[PET-OMAD-S (machine-learned potential)] LiCa (space group P4/mmm) (remark: doubtful: the cell and its end members may not have kept one structure): mixing energy relative to Ca and Li in the Fm-3m structure = 14.61 meV per atom